Simulation summary

Formula	Space group	Method	Result
Ni(SO4)2	R3	r²SCAN+U	closest S–O contact distance 1.45 angstrom; closest Ni–O contact distance 2.02 angstrom
tetragonal LaPd₅Ag₂	I4/mmm, #139	r2SCAN	interband contribution to ε2 at 0.5 eV 6.2; interband contribution to ε2 at 0.75 eV 18; interband contribution to ε2 at 1 eV 39; interband contribution to ε2 at 1.25 eV 40; interband contribution to ε2 at 1.5 eV 28; interband contribution to ε2 at 2 eV 23
monoclinic C₁₁H₁₁NO₂	P2₁, #4	r²SCAN+rVV10	energy above hull (E_hull) 147 meV per atom; cohesion energy 5.06 eV atom⁻¹; calculated density 1.43 g/cc
cubic Co₇Ir	Fm-3m, #225	r2SCAN	small-sphere absorption in water over the 400–700 nm range 13 μm²/μm³; small-sphere absorption in water over the 700–1350 nm range 3.6 μm²/μm³
monoclinic Fe₁₉Ge₁₂	C2, #5	r2SCAN	volume magnetization μ0M 1.30 T; degree of spin polarisation at the Fermi energy -35 %
Tl2AgAl3F12	R-3m	r2SCAN	⟨V_Bader⟩(Tl) 30.4 Å^3; ⟨V_Bader⟩(Ag) 18.6 Å^3; ⟨V_Bader⟩(Al) 3.0 Å^3; ⟨V_Bader⟩(F) 13.5 Å^3
monoclinic FrS₂AtO₈	C2/m, #12	r2SCAN	energy above hull (E_hull) 0.0 meV per atom; calculated density 4.38 g/cc; E_form (SOC) -1.356 eV atom⁻¹
RbPuTiBr6	C2/c	r²SCAN+U	heat of formation -1.82 eV atom⁻¹